## bilayer TiTeSe
r2SCAN+rVV10 results
normal stiffness: 59.1 GPa/nm
shear stiffness: 19.4 GPa/nm
gap between the layers' outermost nuclei: 3.23 Å

## monoclinic Ga3Co6Fe in P2_1/m
r²SCAN results
energy of formation: -0.15 eV/atom

## a-Ba0.7La0.3O1.15/4H-SiC
r²SCAN results
remark: a learned potential made the glass
insulator density: 5.26 g/cm³
insulator's optical permittivity: 3.66

## hexagonal CdSe(10-10) covered by Cr3C(010)
r2SCAN+rVV10 with HSE06 band edges results
remark: this method failed a lab check: a barrier's change between two metals on one substrate
electron barrier: -0.241 eV
hole barrier: 1.70 eV

## InAs/Al0.3125Ga0.6875Sb, pseudomorphic on AlSb(001)
HSE06 + SOC results
electron barrier from the first layer into the second: 1.12 eV
hole barrier from the first layer into the second: -0.417 eV
theoretical first layer's gap: 0.175 eV
theoretical second layer's gap: 0.880 eV

## monoclinic TaZr2Te6 in C2/m
r²SCAN results
bulk modulus: 21 GPa

## Ca2V2O7(100)/rhombohedral Al2O3(01-12) heterojunction
r2SCAN+rVV10 with HSE06 band edges results
valence offset (film less substrate): -0.0152 eV
conduction offset (film less substrate): -3.70 eV

## Ca3PN(110) covered by Ag(110)
r2SCAN+rVV10 with HSE06 band edges results
remark: this method failed a lab check: a barrier's change between two metals on one substrate
electron barrier: 1.37 eV
hole barrier: 0.252 eV